Simulation summary

hybrid DFT (HSE06) predicts that Zr6Al2InN3 (Cmcm) (remark: doubtful: it includes the strain energy of another functional's geometry) has a mixing energy relative to Zr2InN and Zr2AlN in the P63/mmc structure of 6.465 meV per atom.